Calculated properties

AlAs (F-43m), recoiling As atom, bonded to 4 Al, 144-atom cell at 0 K, kicked about 3° off [111], 68° from pointing at a bonded neighbour, on a line that passes 2.1 Å from the Al atom 4.2 Å ahead, one trajectory after a recoil of 14.3 eV; r2SCAN molecular dynamics; distance of the struck atom from its site (at 60.31 fs) 2.84 Å; distance of the struck atom from its site (at 91.44 fs) 3.60 Å; distance of the struck atom from its site (at 135.26 fs) 4.39 Å; distance of the struck atom from its site (at 203.44 fs) 4.94 Å; distance of the struck atom from its site (at 300.83 fs) 5.47 Å; distance of the struck atom from its site (at 451.79 fs) 4.61 Å